Calculated properties

| Crystal | System | Theory | Remark | Result |
|---|---|---|---|---|
| gaseous Ge(OH)(dmamp) | name: (1-dimethylamino-2-methyl-2-propoxo)(hydroxo)germanium | G0W0@ωB97X-D3(BJ)//ωB97X-D3(BJ) | - | electron binding energy of occupied level 13, numbered downward from the highest with degenerate levels taken together 14.9 eV; electron binding energy of occupied level 14, numbered downward from the highest with degenerate levels taken together 14.9 eV; electron binding energy of occupied level 15, numbered downward from the highest with degenerate levels taken together 15.2 eV; electron binding energy of occupied level 16, numbered downward from the highest with degenerate levels taken together 15.9 eV; electron binding energy of occupied level 17, numbered downward from the highest with degenerate levels taken together 16.7 eV; electron binding energy of occupied level 18, numbered downward from the highest with degenerate levels taken together 17.8 eV |
| gaseous Pt(PF3)3 | name: tris(trifluorophosphine)platinum | G0W0@ωB97X-D3(BJ)//ωB97X-D3(BJ) | not checked against measurements | electron binding energy of occupied level 13, numbered downward from the highest with degenerate levels taken together 40.0 eV |
| gaseous Sn(OEt) | name: ethoxotin | G0W0@ωB97X-D3(BJ)//ωB97X-D3(BJ) | not checked against measurements | electron binding energy of occupied level 13, numbered downward from the highest with degenerate levels taken together 23.8 eV; electron binding energy of occupied level 14, numbered downward from the highest with degenerate levels taken together 29.9 eV |
| gaseous W(C6H6)(CO)2 | name: (benzene)dicarbonyltungsten | G0W0@ωB97X-D3(BJ)//ωB97X-D3(BJ) | not checked against measurements | electron binding energy of occupied level 13, numbered downward from the highest with degenerate levels taken together 18.1 eV; electron binding energy of occupied level 14, numbered downward from the highest with degenerate levels taken together 20.2 eV; electron binding energy of occupied level 15, numbered downward from the highest with degenerate levels taken together 24.3 eV; electron binding energy of occupied level 16, numbered downward from the highest with degenerate levels taken together 27.0 eV; electron binding energy of occupied level 17, numbered downward from the highest with degenerate levels taken together 33.1 eV |